Calculated properties

crystal & space group & method & average distance from W to its 14 nearest neighbors [angstrom] & average distance from Mo to its 14 nearest neighbors [angstrom] \\
\hline
Ge6 Mo1 Si2 Ti2 W1 & C2 & r²SCAN & 2.900 & 2.901 \\